First-principles data

- Cd4ZnSe5 [R3m, no. 160]: r2SCAN+rVV10 computed bandgap energy 1.03 eV
- Cs2PbSnBi2 [Pnma, no. 62]: r2SCAN (remark: with spin-orbit coupling) E_hull (compound itself excluded from the hull) 43 meV atom⁻¹
- CaCd2Sb2 [P-3m1, no. 164]: HSE06 computed direct gap Eg^dir 0.87 eV
- Ca2Ga2O5 [Ima2, no. 46]: r2SCAN net spin moment 0.00 μB per atom
- MgCo2P2 [I4/mmm, no. 139]: r2SCAN V/N 12.7 Å^3/atom
- Ba3Ta2Si2N8 [Pca21, no. 29]: r2SCAN volumetric mass density 6.04 g/cm³, E_hull (compound itself excluded from the hull) -4 meV atom⁻¹, cohesive energy 5.99 eV/atom
- Bi4CuGeIr7Te3Se8 [R3, no. 146]: r2SCAN volumetric mass density 11.03 g/cm³, E_hull (compound itself excluded from the hull) 37 meV atom⁻¹, cohesive energy 4.23 eV/atom
- ZrNbB2S [P3m1, no. 156]: r2SCAN volumetric mass density 6.34 g/cm³, cohesive energy 6.59 eV/atom, N(EF) 0.356 per eV per atom
- RbBa3O2 [Cmcm, no. 63]: r2SCAN V/N 53.7 Å^3/atom
- Li2H [Pbcn, no. 60]: r2SCAN+rVV10 photon-energy span of the optically clear window above the lowest-lying plasmon mode 0.00 eV, bandwidth of hyperbolic dispersion 0.01 eV, CIELAB chroma 27, lightness index L* 59, a* (redness/greenness) 21, CIELAB b* 16
- Ti2Nb2Te [P4/nmm, no. 129]: r2SCAN+rVV10 (remark: the magnetic order is undecided) largest atomic magnetic moment 0.73 μ_B, magnetisation μ0M 0.00 T, absolute DOS spin polarization at EF 0.00 %, energy change from FM to the most stable non-FM ordering -8 meV per magnetic atom
- SmNiGe3 [Cmmm, no. 65]: phonons alone in r2SCAN, at 300 K electron mean free path λ at room temperature (r2SCAN) 8.0 nm
- Cu2HgGeTe3S [Cm, no. 8]: r2SCAN+rVV10 V/N 25.9 Å^3/atom
- Rb6BaHfNb6O21 [R3, no. 146]: r2SCAN V/N 13.7 Å^3/atom
- Ag3HgVO4 [P1]: r2SCAN elastic shear modulus 19 GPa, elastic modulus 53 GPa
- La7Te8 [Fm-3m, no. 225]: r2SCAN+rVV10 elastic shear modulus 27 GPa, elastic modulus 68 GPa
- InGeAsS [P3m1, no. 156]: r2SCAN+rVV10 E_hull (compound itself excluded from the hull) 56 meV atom⁻¹
- Zr6N7 [R-3, no. 148]: r2SCAN bandwidth of hyperbolic dispersion 0.00 eV, CIELAB chroma 38, lightness index L* 51, a* (redness/greenness) 36, CIELAB b* -12, minimum plasma energy over polarizations 4.51 eV
- lanthanum monobismuthide [Fm-3m, no. 225], temperature: 300, grain: 50: Boltzmann equation in PET-MAD, on a structure that the potential relaxed and DFT didn't average lattice thermal conductivity at room temperature from the Boltzmann transport equation with a machine-learned potential 7.66 W m-1 K-1, κL along the highest-κL direction (BTE, MLIP, 300 K) 7.66 W m-1 K-1, smallest principal value of the MLIP-based BTE lattice thermal conductivity tensor at room temperature 7.66 W m-1 K-1, ratio of maximum to minimum directional lattice thermal conductivity at room temperature from the Boltzmann transport equation with a machine learning interatomic potential 1.00, Tr(κL)/3 of the isotope-pure crystal at room temperature from the phonon Boltzmann equation with an ML interatomic potential 7.66 W m-1 K-1, average fractional linewidth Γ/ω at room temperature from the phonon BTE with an ML potential 1.44 %
- ζ-Ta4C3 [R-3m, no. 166], spin-orbit: if heavy: the Boltzmann equation for a metal (on r2SCAN's electron-phonon coupling, with PBEsol's spin-orbit correction) resistivity due to phonon scattering at room temperature, calculated with the r2SCAN functional and any correction for spin-orbit interaction 24.47 micro-ohm cm, r2SCAN electron-phonon resistivity at room temperature in the lowest-resistivity direction, including any SOC correction 20.43 micro-ohm cm, maximum-to-minimum directional resistivity ratio from r2SCAN with any spin-orbit coupling correction 1.98, electronic mean free path ℓ at room temperature from r²SCAN, with any spin–orbit coupling correction included 9.3 nm, τ_Drude(300 K) 13.7 fs, r2SCAN resistivity of a square wire of width 8 nm at room temperature, including any spin-orbit correction 40.1 micro-ohm cm
- Ca2Ti3O8 [Cmmm]: r2SCAN+rVV10 formation energy from the elements -3.40 eV/atom
- Nb15Si4N21 [P-6m2, no. 187]: r2SCAN (remark: the magnetic order is undecided) absolute DOS spin polarization at EF 10 %
- Sr4PtAs2 [I-42d, no. 122]: r2SCAN bulk modulus B0 40 GPa
- (100) Cs2NaErF6 surface [Fm-3m, no. 225]: r2SCAN surface energy σ 0.38 J/m^2